DFT results

PtAu2Cu3 (space group C2/m), Cu_Pt^0 center, 36-atom supercell, referenced to the pure elements / PBEsol / defect formation enthalpy ΔHf: 0.35 eV
CaLa2InO (space group P4/mmm), In_La^0 center, 30-atom supercell, referenced to the pure elements / HSE06 (remark: doubtful: it includes the strain energy of another functional's geometry) / defect formation enthalpy ΔHf: 1.60 eV
Pd2Se3, neutral Pd-on-Se antisite (3-fold site) in a sheet, 20-atom cell, Pd-rich / PET-OMat-S (machine-learned potential) / defect formation enthalpy ΔHf: 1.09 eV
NiCu2Al4 (space group I4/mmm), Ni_Al^0 center, 28-atom supercell, referenced to the pure elements / r2SCAN / defect formation enthalpy ΔHf: 0.40 eV
Hf8C4N3 (space group C2/m), N_C^0 center (site 2 of 3), 30-atom supercell, referenced to the pure elements / PBEsol / defect formation enthalpy ΔHf: -1.86 eV
Zr4PdAg (space group P4/mmm), Va_Zr^0 center (12-fold site), 24-atom supercell, referenced to the pure elements / r²SCAN+SOC (remark: doubtful: it includes the strain energy of another functional's geometry) / defect formation enthalpy ΔHf: 3.04 eV
Cr3GaTiSe8 (space group R3m), Va_Cr^0 center, 26-atom supercell, referenced to the pure elements / r2SCAN / defect formation enthalpy ΔHf: 4.15 eV
Ti3TaC (space group C2/m), Va_Ta^0 center, 30-atom supercell, referenced to the pure elements / r2SCAN / defect formation enthalpy ΔHf: 2.57 eV
NaRuBi2O6 (space group R3), Ru_Bi^0 center (site 1 of 2), 30-atom supercell, referenced to the pure elements / SCAN (remark: doubtful: it includes the strain energy of another functional's geometry) / defect formation enthalpy ΔHf: 1.20 eV
Hf2NbGe (space group P4/mmm), neutral Ge-on-Hf antisite, 32-atom cell, from the pure elements / optB88-vdW (remark: doubtful: it includes the strain energy of another functional's geometry) / defect formation enthalpy ΔHf: 1.01 eV
ScAgPtO4 (space group Imma), neutral O vacancy (next to 1 Ag, 1 Pt and 2 Sc), 28-atom cell, from the pure elements / PBEsol / defect formation enthalpy ΔHf: 2.53 eV
Sc4RhZnGa2 (space group R-3m), Va_Ga^0 center, 32-atom supercell, referenced to the pure elements / HSE06 (remark: doubtful: it includes the strain energy of another functional's geometry) / defect formation enthalpy ΔHf: 1.82 eV